ZrHI3 adsorbed on Al-terminated D023-ZrAl3(110) by rev-vdW-DF2 (remark: this method missed its lab check) → formation energy with Zr(s), HI(g) and H2(g) as reference states -6.54 eV